{"compound": "Bi24V2O41", "space_group": "#16", "system": "F dopant on an O site", "method": "r²SCAN, against HSE06's band edges", "dopant donor ionisation energy from the conduction-band edge [eV]": 0.94, "distance of the deepest charge transition level from the closer band edge [eV]": 0.94, "acceptor level position above Ev [eV]": 1.86}